Simulation summary

Crystal	Symmetry	Case	Functional	Result
Nb3AsP2	C2	under biaxial strain of +0.8% in the (100) plane	PBEsol	energy difference ΔE with respect to the unstrained lattice 2.355 meV per atom; average in-plane stress (tensile positive) 2.849 GPa
Sr2NbSnO6	P4/mmm	at a pressure of 12 GPa	PBE	electronic density of states at the Fermi level N(E_F) 0.386 states/eV per atom